PBEsol run on monoclinic Sn3Ge5S8 (space group No. 8), Cm order with 38% unlike pairs finished: formation enthalpy = -0.35 eV/atom
SOGGA run on rhombohedral Zr3TaMn8 (space group No. 160), no spin (remark: doubtful: it includes the strain energy of another functional's geometry) finished: energy relative to the FM-initialized state = 24.19 meV per Mn atom
PET-OMat-S (machine-learned potential) run on orthorhombic Hf4NbWN6 (space group No. 38) finished: bulk modulus B = 283 GPa
rev-vdW-DF2 run on trigonal Mg2Al2Se3Te2 (space group No. 164) finished: directional harmonic mean hole mass ⟨1/m_h*⟩⁻¹ = 0.589 m0
PBEsol run on trigonal InAlPAs (space group No. 156) finished: cell volume per atom = 24.1 Å3/atom
PBEsol+SOC run on cubic TaCu3 (space group No. 225) finished: density of states N(E) averaged over approximately E_F ± 0.2 eV = 0.383 states/eV per atom, average v_F = 4.234 10⁵ m/s
LDA run on rock-salt InP (space group No. 225) finished: density of states N(E) averaged over approximately E_F ± 0.2 eV = 0.541 states/eV per atom, average v_F = 7.669 10⁵ m/s
PBEsol run on Cu2MnGa (space group Fm-3m), spins tetrahedral finished: maximum local spin moment = 3.398 μ_B, energy relative to the ferromagnetically initialized state = 90.42 meV per Mn atom